{"formula": "Mg-substituted 4H-SiC (P63mc, 6.25% of C atoms replaced, dopant density 3.0×10²¹ cm⁻³)", "case": "periodic array of neutral dopants, site beside 4 Si (quasi-cubic), at the undoped r2SCAN lattice, lowest competing form, moved to the site beside 4 Si (hexagonal), site symmetry 1", "xc": "r2SCAN", "remark": "not checked against measurements", "energy difference from the preferred form (site symmetry 1) [eV]": 0.12, "mean NN distance dNN of Mg [Å]": 2.344, "d_min(Mg–NN) [Å]": 2.231, "maximum nearest-neighbour distance of Mg [Å]": 2.430, "distance of Mg from the ideal lattice position [Å]": 0.83}
{"formula": "H-doped Zn₂SnO₄ (P₄₁₂₂), 3.12% H_O, 1.5×10²¹ cm⁻³", "case": "periodic array of neutral dopants, site beside 3 Zn and 1 Sn, at the undoped r2SCAN lattice, a competing form, moved to the site beside 2 Zn and 2 Sn, site symmetry 1", "xc": "r2SCAN", "remark": "not checked against measurements", "energy difference from the preferred form (site symmetry 1) [eV]": 0.39, "mean NN distance dNN of H [Å]": 2.241, "d_min(H–NN) [Å]": 1.876, "maximum nearest-neighbour distance of H [Å]": 2.581, "distance of H from the ideal lattice position [Å]": 0.30}